First-principles data

We ran HSE06@PBE on C1 Cd1 S1 Si1 [P3m1] and found that its calculated lowest direct bandgap is 1.755 eV.

When C4 Si3 W1 [P3m1] is calculated with DFT (PBEsol), the ΔE$_f$ is 0.05 eV per atom.

When a free-standing 2D crystal of S2 W1 is calculated with DFT (r2SCAN) (remark: without LO-TO splitting), the maximum zone-center phonon frequency (no LO-TO splitting) is 436 cm⁻¹.

We ran Stillinger-Weber (force field) on Cd4 S4 Se1 Zn1 [Cm] (-2.4% uniaxial deformation along [010]) and found that its volume is 24.0 Å³ per atom.